At the PBEsol level, Hg5MgSe5Te [Pmm2] shows a cell volume per atom of 30 Å3/atom.

At the mBJ level, C7H3F2N [P21/m] (at 2 GPa) shows a calculated energy gap of 3.6 eV.

According to LDA, Ba3WO6 [Fm-3m] has a cell volume per atom of 17 Å3/atom.

According to DD-r2SCANH, tetragonal GaAl4N5 [I4/m] (uniaxial strain ∥ [100]: -4.5%, transverse dimensions constant) has a calculated minimum direct band gap of 6.425 eV.

At the PBEsol level, triclinic Ag4Al5 [P-1] shows a calculated energy gap of 0.0 eV.

At the HSE06 level, orthorhombic La4GePTe2 [Imma] (Imma ordering, 46% unlike pairs) (remark: doubtful: it includes the strain energy of another functional's geometry) shows an energy relative to the ordered P2/m structure of 2.246 meV/atom.

At the PBEsol level, monoclinic RbCo3O6 [C2/m] (-1% (010) biaxial strain) shows a largest O–ligand distance in the first coordination shell of 1.869 Å and a (010) out-of-plane strain of 0.434 %.

Experimentally, Ar (solid, Fm-3m) at ambient pressure has an electron mass of 0.5 m_e (from Wannier series of Xe impurity, impurity exciton spectra). At the r2SCAN level, cubic Ar [Im-3m] (at a pressure of 2 GPa) shows a m_e* of 0.52 m0.

At the HSEsol+SOC level, orthorhombic Zr2Te [Cmcm] shows a calculated energy gap of 0.0 eV.

According to PBEsol, CsIO3 [R3m] (-2.4% biaxial strain in the (0001) plane, other dimensions held) (remark: without LO-TO splitting) has a top zone-centre optical mode of 694 1/cm.

At the r2SCAN level, trigonal Zr2O [P-3m1] (at the lattice parameters of Ti2O) shows a D(E) averaged from about 0.2 eV below to about 0.2 eV above E_F of 0.427 states/eV per atom and a ⟨v_F⟩ of 4.278 10⁵ m/s.

At the rigid-ion Morse (force field) level, Ca4Zr3O10 [I4/mmm] shows a cell volume per atom of 14 Å3/atom.